Simulation summary

Formula & Space group & System & Theory & Remark & Result \\
\hline
single Cl atom interacting with a perfect free-standing monolayer of 1H-WSe$_{2}$ & - & activated complex for permeation & RPBE-D3(0) on r2SCAN+rVV10 geometries & bonds of the sheet break open; new bonds form within the sheet & net spin moment 1 μB \\
Ru(0001) (clean) & - & band of the up-and-down vibration of H bonded to three Ru (one mode per cell) at the reacting site after the step RuCp2 → C10H9Ru* + H* (RuCp2 dissociates at a C-H bond of a ring), slab model with a cell area of 1.0 nm² & DFT-PBEsol & such values missed their lab check in r2SCAN+rVV10; the product may have lower forms & harmonic wavenumber 1157 cm-1 \\
CdTe & F$\bar{4}$3m & under (001)[100] shear, all other stress components relaxed & RPBE & - & true shear stress (at 1.4% shear strain) 0.25 GPa; true shear stress (at 3.5% shear strain) 0.62 GPa; true shear stress (at 7% shear strain) 1.22 GPa; true shear stress (at 10.5% shear strain) 1.84 GPa; true shear stress (at 14% shear strain) 2.43 GPa; true shear stress (at 17.5% shear strain) 3.01 GPa \\
α-Ga$_{2}$O$_{3}$ (R-3c) doped with Mo on 6.25% of the Ga sites (2.6×10²¹ cm⁻³) & - & non-SOC calculation, ordered array of neutral impurities, host at its undoped r2SCAN lattice constants & HSE06 on r2SCAN geometries & not checked against measurements & share of the conduction band edge on Mo 1.1 %; spin splitting of the conduction band edge (minority minus majority) 0.046 eV \\
CH3CO adsorbed on Ni-terminated δ-Ni2Si(100) (axes b < a < c) precovered with 15.3 Si per nm² & - & 1.05 nm² cell & rev-vdW-DF2 & this method missed its lab check on clean surfaces; the surface itself rearranges & formation energy (against CH4(g), H2O(g) and H2(g)) 1.24 eV; change in adsorption energy from the clean surface (positive if weaker) -0.40 eV \\
the reaction SiCl4* → SiCl3* + Cl* on Si-terminated TaSi2(10-12) precovered with 15.7 F per nm² & - & 1.53 nm² cell & harmonic transition-state theory on r2SCAN+rVV10//rev-vdW-DF2 & the same calculation in rev-vdW-DF2 missed its lab check on clean surfaces' barriers; the layer has a lower arrangement that the search missed; the barrier may be far too high, as the path may not begin at the reactant's lowest pose; the surface itself rearranges; counts from the reactant's rearranged layer; the top may be too high, as its layer is in a higher form than the reactant's; the search may have missed a lower arrangement of the layer; may include a further rebuilding of the surface; may be too fast, as any rise to the separated fragments isn't counted & log10 of the reaction probability per collision from the gas (300 °C, if the layer doesn't block it) -19.7 \\
NbSi$_{2}$ & P6$_{2}$22 & Si-site Li (Li$_{Si}$), element-rich limits at μ$_{i}$ = μ$_{i}$(pure element) or where a vacancy formation energy reaches zero, other compounds neglected & DFT-r2SCAN & not checked against measurements & solution energy (Nb-rich, Li from bulk Li) 0.36 eV; solution energy (Si-rich, Li from bulk Li) 1.17 eV \\
amorphous SiO2 with 4.1 F per nm² & - & etch step (*O)2SiF2 + COF2(g) → (*O)SiF3 + *OCOF (COF2 breaking the Si-O back bond; once the site has reacted with 1 HF), at the Si that starts bonded to F at 1.56, F at 1.57, O at 1.60 and O at 1.60 Å, whose 1.60 Å bond breaks, 1.45 nm² cell & r2SCAN+rVV10 & one patch of a glass that a learned potential made; one site of one small amorphous model; the surface is metastable, as it has a lower form & change in the cell's outward dipole (at the transition state, from the surface before the step) 0.12 e Å; change in the cell's outward dipole (with the products adsorbed, from the surface before the step) -0.05 e Å \\
bixbyite In2O3 & Ia-3 & vanadium (V, which isn't a vacancy) on In's site, charge 0, spin 1, on the In site with 6 O at a mean 2.19 Å, about C2 symmetry, nucleus: O with 1 V at 2.07 Å and 3 In at 2.17 to 2.25 Å, 2.07 Å from the atom with the most spin, mean of 2 alike & r2SCAN on HSE06 geometries & - & quadrupole coupling eQVzz/h of ¹⁷O 1.88 MHz; net spin on the atom (in its Voronoi cell) 0.006 electrons \\
O-vacancy defect near the interface between HfSiO$_{4}$ and Si(001) & - & interface 1: HfSiO$_{4}$ on upper Si(001) face, distance into amorphous HfSiO$_{4}$: 0.8 Å, nearest neighbors of site: 2 Si & TASK & one site in one model; a nearby site is lower; a lower state of another sort isn't counted; a lower structure may be missing; the same calculation in HSE06 missed its lab check & effective correlation energy U (charge +1) -0.78 eV \\
HNMe2 adsorbed on diamond(111), with one H on each top C atom & - & coverage 1.14 per nm², intact & RPBE-D3//r2SCAN+rVV10 & not checked against measurements & adsorption energy (negative if bound) -0.26 eV \\
gaseous In(C2H5)2Cl & - & - & ωB97X-D3(BJ) & - & dipole moment 3.81 D \\